DFT results

GGA-PBEsol gives Co3CuNi2 (P3m1) (at the lattice parameters of Co3PtNi2) a calculated band gap of 0.00 eV.
PBEsol+DMFT predicts that Pt2NiSn (P4/mmm) has a largest long-lived d-shell local moment in the paramagnetic state of 0.151 μ_B, a largest instantaneous d-shell magnetic moment of 0.996 μ_B and a quasiparticle mass renormalization of 1.481.
GGA-PBEsol gives Pt2CuAl4 (C2/m) a near-Fermi-level density of states (DOS, window half-width ≈ 0.2 eV) of 0.303 states/eV per atom, a modulus of rigidity (Hill average) of 48.22 GPa, a VRH Young's modulus of 129.8 GPa, a Poisson's ratio from the Hill-averaged bulk and shear moduli of 0.346, a polycrystalline longitudinal sound velocity of 4.701 km/s and a speed of sound (shear waves, polycrystal) of 2.280 km/s.
r²SCAN predicts that Ga2TeSe (Ima2) (biaxial ε_∥ = -1.5%, (001) plane) has a strain energy of 2.271 meV atom⁻¹ and an avg. in-plane stress (+ = tension) of -0.859 GPa.
HSE gives Sc3Pd2Al4 (P-6) a V/N of 17.9 A^3/atom.
PET-MAD-S 1.6 (machine-learned potential) gives TiTaGaC (P-3m1) a heat of formation of -0.76 eV per atom.
GGA-PBEsol predicts that RbUO3 (Pm-3m) (remark: without LO-TO splitting) has a highest phonon wavenumber at q = 0 (without LO–TO splitting) of 402 1/cm.
PBEsol+D3(BJ) gives monoclinic benzene (C6H6) (biaxial ε_∥ = -1.5%, (001) plane) (remark: doubtful) an orientationally averaged effective hole mass (harmonic average) of 2.590 m_e.
MACE-MPA-0 (machine-learned potential) gives BaCuTeO6 (P312) a modulus of rigidity (Hill average) of 31.35 GPa, a VRH Young's modulus of 83.13 GPa, an elastic modulus C11 of 150.6 GPa, an elastic modulus C12 of 69.91 GPa, an elastic modulus C13 of 44.94 GPa and an elastic modulus C33 of 111.5 GPa.
HSE gives EuCa6 (R-3) (+2.4% (0001) biaxial strain, out-of-plane dimension fixed) a spin polarisation of the electronic states near the Fermi level of 12.53 % and a max. atomic spin moment m_s of 7.322 μ_B.
DFT-LDA gives HfSeCl2 (R3m) an electron effective mass m* of 0.60 m_e.
MS2 gives MgTiCl6 (P-3) (remark: doubtful: it includes the strain energy of another functional's geometry) a relative energy E_rel (reference: R-3 ordering) of -23.48 meV atom⁻¹.
r²SCAN predicts that MoNbAs3 (C2/m) (-2.4% (100) biaxial strain, out-of-plane dimension fixed) has a calculated band gap of 0.00 eV.
DFT-LDA gives Ti4SnS10 (C2/m) (biaxial ε_∥ = +2.4%, (001) plane) (remark: doubtful: the gap is so narrow that the bands may be crossed or inverted) a calculated smallest direct gap of 0.191 eV.
MACE-MPA-0 (machine-learned potential) gives Au5PS4Cl2 (Cm) a wavenumber of the lowest-lying optical phonon at the Brillouin zone centre (negative if imaginary) of -28.61 1/cm.
GGA-PBEsol gives CoPtCu5 (R3m) (+2.4% biaxial strain in the (0001) plane, other dimensions held) a near-Fermi-level density of states (DOS, window half-width ≈ 0.2 eV) of 0.559 states/eV per atom, a spin polarisation of the electronic states near the Fermi level of -37.67 %, a max. atomic spin moment m_s of 1.667 μ_B and an avg. in-plane stress (+ = tension) of 9.798 GPa.
SCAN gives copper niobium sulfide (I-42m) (remark: doubtful: it includes the strain energy of another functional's geometry) a heat of formation of -0.67 eV per atom.
PBEsol+SOC predicts that Ni3CuO (Pm-3m) has a near-Fermi-level density of states (DOS, window half-width ≈ 0.2 eV) of 0.867 states/eV per atom.
GGA-PBEsol gives A15 Nb3Pt (-3% (110) biaxial strain, out-of-plane dimension fixed) a near-Fermi-level density of states (DOS, window half-width ≈ 0.2 eV) of 1.127 states/eV per atom, a strain energy of 51.06 meV atom⁻¹ and an avg. in-plane stress (+ = tension) of -17.57 GPa.
r²SCAN predicts that KF5 (I41/amd) has a V/N of 14.9 A^3/atom.
GGA-PBEsol gives Mg2AlVO6 (R3) (remark: doubtful) an electron effective mass m* of 1.95 m_e.
SevenNet-0 (machine-learned potential) predicts that Hf3TiPd12 (P-3m1) has an elastic modulus C44 of 30.17 GPa, a Poisson's ratio from the Hill-averaged bulk and shear moduli of 0.393, a polycrystalline longitudinal sound velocity of 4.321 km/s, a speed of sound (shear waves, polycrystal) of 1.818 km/s and a Debye temperature from elastic constants of 243.0 K.
PBEsol+U predicts that infinite-layer LaNiO2 (under an applied pressure of 15 GPa) has a net magnetic moment μ of 0.23 μB per atom.
HSE12s predicts that CaCoGe (P4/nmm) (remark: without LO-TO splitting) has a highest phonon wavenumber at q = 0 (without LO–TO splitting) of 274 1/cm.